monoclinic Mg2Ge4TeS2Se3 (Cm, no. 8) / TM (remark: doubtful: it includes the strain energy of another functional's geometry) / ΔH_f -0.51 eV/atom